Lu3Mn2Si3 (space group No. 63) by GGA-PBE -> heat of formation -0.65 eV atom⁻¹
Mg3Zn5O8 (space group P3m1), P3m1 order with 12% unlike pairs by PBEsol+D3(BJ) (remark: doubtful: it includes the strain energy of another functional's geometry) -> heat of formation -1.92 eV atom⁻¹
Hf2N2S (space group No. 164) by GGA-PBEsol -> heat of formation -1.82 eV atom⁻¹
GaAl3Se4 (space group No. 121) by GGA-PBEsol -> heat of formation -0.37 eV atom⁻¹
MgPdGa6 (space group P4/mmm) by MACE-MPA-0 (machine-learned potential) -> heat of formation -0.21 eV atom⁻¹
SnPb (space group Fm-3m) by GGA-PBE -> heat of formation 0.15 eV atom⁻¹
Ta3C2 (space group No. 160) by LDA -> heat of formation -0.60 eV atom⁻¹
Ga4Te3S (space group No. 65) by PET-OMAD-S (machine-learned potential) -> heat of formation -0.26 eV atom⁻¹